[HSE06] monoclinic Ga2Tl2SeTe2S (#6) (remark: doubtful: it includes the strain energy of another functional's geometry): ΔH_mix relative to Tl2Ga2SeTe3 (Pma2) and Tl2Ga2SeS3 (Pma2) = 9.920 meV per atom
[HSE06] rhombohedral GeBiSbTe4 (#160), 2D sheet, 1 layer thick (remark: doubtful): VBM depth below vacuum = 5.5 eV
[PET-OMAD-S (machine-learned potential)] trigonal Ga3AlN2P2 (#156), neutral P vacancy (V_P) (next to 3 Al and 1 Ga), referenced to the elemental phases, 32 atoms per supercell, biaxial ε∥ = +2.4% in (0001): defect formation energy = 2.2 eV
[optB86b-vdW] orthorhombic PdSr2O3 (#71), neutral Pd interstitial (Pd_i), 30-atom supercell: calculated HOMO-LUMO gap = 0.085 eV
[PBE+D4] rhombohedral Cd3ZnMg4Te8 (#160): mean atomic volume = 33 Å³ per atom
[HSE06@PBE] HgZnS2 (R3m): calculated Eg = 1.3 eV
[LDA] GaAl2P3 (Imm2), (010) surface, 11.6 Å film: VBM depth below vacuum = 5.6 eV
[PBE] MgHg2S2Se (P3m1): calculated Eg = 0.0 eV